According to hybrid DFT (HSE06), triclinic Mo2RuSe4 [P-1] has an a of 6.673 Å, a b of 6.679 Å and a lattice constant c of 6.796 Å.

At the hybrid DFT (HSE06) level, triclinic Ge16Ru4AsP15 [P1] shows an a of 8.887 Å, a b of 9.459 Å and a lattice constant c of 9.812 Å.

At the DFT (r2SCAN) level, the Au_Mg defect in tetragonal MgBeSi2P4 [I-4] (on 1 of 4 sublattice sites) shows an a of 5.315 Å, a lattice constant c of 10.50 Å, an average bond length at the dopant site (4 nearest neighbors) of 2.423 Å and a volume change per atom of -1.000 %.

According to DFT-PBEsol, the Sc_Hf defect in orthorhombic HfZr3Bi4 [Pmmn] (on 1 of 4 sublattice sites) has an a of 5.599 Å, a b of 11.18 Å, a lattice constant c of 6.267 Å, an average bond length at the dopant site (10 nearest neighbors) of 3.196 Å and a volume change per atom of 0.179 %.